Simulation summary

Q: What does HSE06-D3(BJ)//r2SCAN+rVV10 give for the reaction O-AlMeCl* + OH → O-AlCl(OH)* + Me (ligand's substitution by a radical; following O-H* + AlMe2Cl → O-AlMeCl* + CH4; the grafted Al is bonded to one O and one OH of the surface) on silanol-terminated SiO$_2$(101) in the α-cristobalite structure, α$_{OH}$ = 4.9 OH/nm² (single silanols only) (1.63 nm² cell) (remark: not checked against measurements)?
A: The reaction energy (from the separated reactants to the separated products) is -1.81 eV, the reaction energy (from the separated reactants to the separated products, at the best site found) is -2.01 eV, the reaction energy (from the separated reactants to the adsorbed products, before desorption) is -1.95 eV and the desorption energy of the gaseous product is 0.14 eV.

Q: What does rev-vdW-DF2 give for the reaction SiH3CH3* → CH3* + SiH3* on Si-terminated Mo3Si(110) precovered with 3.7 N(CH3)2 per nm² (1.35 nm² cell) (remark: not checked against measurements; the layer rearranges into a higher form than its reference, and a lower one may exist; the search may have missed a lower arrangement of the layer)?
A: The reaction energy (each species adsorbed separately) is 0.74 eV.

Q: What does optB88-vdW//rev-vdW-DF2 give for the elementary step hfac* + O* → CF$_3$C(O)CC(CF$_3$)O* + OH* on iridium(100) (hfac: hexafluoroacetylacetonate) (remark: not checked against measurements)?
A: The reaction energy (each species adsorbed separately) is -0.12 eV.

Q: What does rev-vdW-DF2//r2SCAN+rVV10 give for the etch step *RuOCl + *Cl → RuOCl2(g) (the Ru is an adatom, and takes Cl from the terrace) on Ru(10$\bar{1}$0) with 1.1 Cl/nm² on the terrace (0.92 nm² cell) (remark: not checked against measurements; its electronic state is in doubt; r2SCAN+rVV10's magnetism here may be an artefact)?
A: The reaction energy (to the adsorbed products, before desorption) is 0.37 eV.